Computed values

Calculations on KIn(O2)F2 [P42/mmc] with DFT-r2SCAN yield a density ρ of 4.66 g/cm³, an E_hull (compound itself excluded from the hull) of 306 meV per atom and an E_coh per atom of 3.66 eV atom⁻¹. Calculations on the cesium titanium oxide CsTi₃O₆ [Cmcm, orthorhombic] with DFT-r2SCAN yield a density ρ of 3.75 g/cm³, an E_hull (compound itself excluded from the hull) of 34 meV per atom and an E_coh per atom of 6.27 eV atom⁻¹. Calculations on Co₂Fe₂O₃N [Cmm2, orthorhombic] with DFT-r2SCAN yield a density ρ of 5.31 g/cm³, an E_hull (compound itself excluded from the hull) of 140 meV per atom and an E_coh per atom of 4.93 eV atom⁻¹. Calculations on Gd₂Pt₂O₇ pyrochlore with BEEF-vdW yield a density ρ of 9.60 g/cm³ and an E_hull (compound itself excluded from the hull) of -133 meV per atom. With r2SCAN+U, we obtain for the thallium titanium tantalum oxide TlTiTaO₆ [P2₁/c, monoclinic] a density ρ of 8.14 g/cm³ and an E_hull (compound itself excluded from the hull) of 12 meV per atom. With DFT-r2SCAN, we obtain for Fe2TaGa [Fm-3m] a density ρ of 11.30 g/cm³, an E_hull (compound itself excluded from the hull) of 56 meV per atom, an E_coh per atom of 5.18 eV atom⁻¹ and a total DOS at the Fermi energy of 0.40 per eV per atom. With HSE06+D3, we obtain for the potassium arsenide KAs [Cmcm, orthorhombic] a density ρ of 3.37 g/cm³ and an E_hull (compound itself excluded from the hull) of 50 meV per atom. Calculations on Cs2Sc4S5 [P-1] with r2SCAN+rVV10 yield a density ρ of 2.89 g/cm³, an E_coh per atom of 4.94 eV atom⁻¹ and a total DOS at the Fermi energy of 0.43 per eV per atom. Calculations on the promethium aluminum oxide PmAlO₃ [R3̄c, rhombohedral] with DFT-r2SCAN yield a density ρ of 6.98 g/cm³ and an E_hull (compound itself excluded from the hull) of -76 meV per atom. With DFT-r2SCAN, we obtain for the calcium titanium oxide CaTi₄O₆ [Cmcm, orthorhombic] a density ρ of 4.83 g/cm³, an E_hull (compound itself excluded from the hull) of 82 meV per atom, an E_coh per atom of 6.46 eV atom⁻¹ and a total DOS at the Fermi energy of 0.23 per eV per atom. Calculations on intermetallic LiIr₄Al₃ [I4/mmm, tetragonal] with r2SCAN+rVV10 yield a density ρ of 13.75 g/cm³, an E_hull (compound itself excluded from the hull) of 12 meV per atom, an E_coh per atom of 6.27 eV atom⁻¹ and a total DOS at the Fermi energy of 0.21 per eV per atom. Calculations on intermetallic Sc₆Rh₈Pb₃ [P3̄m1, trigonal] with DFT-r2SCAN yield a density ρ of 9.38 g/cm³, an E_hull (compound itself excluded from the hull) of 22 meV per atom, an E_coh per atom of 5.28 eV atom⁻¹ and a total DOS at the Fermi energy of 0.26 per eV per atom. With DFT-r2SCAN, we obtain for Ag₂CdSiS₄ [P2₁, monoclinic] a density ρ of 4.50 g/cm³, an E_hull (compound itself excluded from the hull) of 7 meV per atom and an E_coh per atom of 3.48 eV atom⁻¹. Calculations on the lithium mercury manganese selenide Li₄Hg₂₉Mn₂Se₃₂ [Cm, monoclinic] with r2SCAN+rVV10 yield a density ρ of 7.60 g/cm³, an E_hull (compound itself excluded from the hull) of 59 meV per atom and an E_coh per atom of 2.15 eV atom⁻¹. With DFT-r2SCAN, we obtain for molybdenum trioxide [Fdd2, orthorhombic] a density ρ of 3.92 g/cm³, an E_hull (compound itself excluded from the hull) of 76 meV per atom and an E_coh per atom of 5.53 eV atom⁻¹. In the lab, MoO3 (Pnma) shows a density of 4.69 g/cm³ (298 K). In the lab, MoO3 (rhombic, Pnma) shows a cohesive energy of 5.5367 eV per atom (0 K). With DFT-r2SCAN, we obtain for intermetallic CoNi₃Pd₂ [C2/m, monoclinic] a density ρ of 10.10 g/cm³, an E_hull (compound itself excluded from the hull) of 78 meV per atom, an E_coh per atom of 4.40 eV atom⁻¹ and a total DOS at the Fermi energy of 0.90 per eV per atom. Calculations on Zn₃Al₂GeSe₈ [P4̄, tetragonal] with r2SCAN+rVV10 yield a density ρ of 4.81 g/cm³, an E_hull (compound itself excluded from the hull) of 12 meV per atom and an E_coh per atom of 3.51 eV atom⁻¹. Calculations on BaLaInTiO₆ [R3, rhombohedral] with DFT-r2SCAN yield a density ρ of 6.59 g/cm³, an E_hull (compound itself excluded from the hull) of 24 meV per atom and an E_coh per atom of 6.09 eV atom⁻¹. Calculations on Na₂Ba₄C₁₂H₇ [P6̄m2, hexagonal] with r2SCAN+rVV10 yield a density ρ of 3.53 g/cm³, an E_hull (compound itself excluded from the hull) of 40 meV per atom, an E_coh per atom of 5.08 eV atom⁻¹ and a total DOS at the Fermi energy of 0.19 per eV per atom. With DFT-r2SCAN, we obtain for intermetallic PtCu₂Be₉ [P4̄m2, tetragonal] a density ρ of 6.22 g/cm³, an E_hull (compound itself excluded from the hull) of 59 meV per atom, an E_coh per atom of 4.23 eV atom⁻¹ and a total DOS at the Fermi energy of 0.12 per eV per atom. With DFT-r2SCAN, we obtain for Nb₁₆InPbSi₆C₈ [P6̄m2, hexagonal] a density ρ of 7.43 g/cm³, an E_coh per atom of 6.67 eV atom⁻¹ and a total DOS at the Fermi energy of 0.354 per eV per atom. With DFT-r2SCAN, we obtain for the sodium iridium phosphide NaIr₅P₃ [P4/nmm, tetragonal] a density ρ of 12.95 g/cm³, an E_hull (compound itself excluded from the hull) of 48 meV per atom, an E_coh per atom of 5.72 eV atom⁻¹ and a total DOS at the Fermi energy of 0.26 per eV per atom. With r2SCANh, we obtain for TiZn₁₆Sn₈Si₇P₃₂ [P4̄, tetragonal] a density ρ of 4.03 g/cm³. With r2SCAN+U, we obtain for the strontium iron chromium oxide Sr₂FeCrO₅ [Pmc2₁, orthorhombic] a density ρ of 5.01 g/cm³ and an E_hull (compound itself excluded from the hull) of 21 meV per atom. Calculations on the strontium dysprosium silicide SrDy₃Si₄ [P2₁/m, monoclinic] with r2SCAN+rVV10 yield a density ρ of 6.32 g/cm³, an E_hull (compound itself excluded from the hull) of 37 meV per atom and a total DOS at the Fermi energy of 0.49 per eV per atom. Calculations on the iron aluminum silicide Fe₃Al₃Si₂ [P1, triclinic] with DFT-r2SCAN yield a density ρ of 5.14 g/cm³, an E_hull (compound itself excluded from the hull) of 31 meV per atom, an E_coh per atom of 4.51 eV atom⁻¹ and a total DOS at the Fermi energy of 0.17 per eV per atom. With DFT-r2SCAN, we obtain for Sc2CoGa [Fm-3m] a density ρ of 5.21 g/cm³, an E_hull (compound itself excluded from the hull) of 20 meV per atom, an E_coh per atom of 4.42 eV atom⁻¹ and a total DOS at the Fermi energy of 0.37 per eV per atom. With DFT-r2SCAN, we obtain for the magnesium nickel titanium nitride Mg₃NiTi₄N₈ [P4̄m2, tetragonal] a density ρ of 4.73 g/cm³, an E_hull (compound itself excluded from the hull) of 46 meV per atom and an E_coh per atom of 5.55 eV atom⁻¹. Calculations on the cobalt platinum silicide Co₅Pt₆Si [P4/mmm, tetragonal] with DFT-r2SCAN yield a density ρ of 15.35 g/cm³, an E_coh per atom of 5.42 eV atom⁻¹ and a total DOS at the Fermi energy of 0.541 per eV per atom. Calculations on Co2RhPt [P4/mmm] with DFT-r2SCAN yield a density ρ of 13.23 g/cm³, an E_hull (compound itself excluded from the hull) of 26 meV per atom, an E_coh per atom of 5.19 eV atom⁻¹ and a total DOS at the Fermi energy of 0.72 per eV per atom. Calculations on Hf₆Ge₇Se₇ [C2/m, monoclinic] with r2SCAN+rVV10 yield a density ρ of 9.37 g/cm³, an E_hull (compound itself excluded from the hull) of 65 meV per atom, an E_coh per atom of 5.35 eV atom⁻¹ and a total DOS at the Fermi energy of 0.12 per eV per atom. Calculations on Rb₇SrCe₃GdS₁₂ [P2, monoclinic] with r2SCAN+rVV10 yield a density ρ of 3.88 g/cm³, an E_hull (compound itself excluded from the hull) of 8 meV per atom and an E_coh per atom of 4.50 eV atom⁻¹.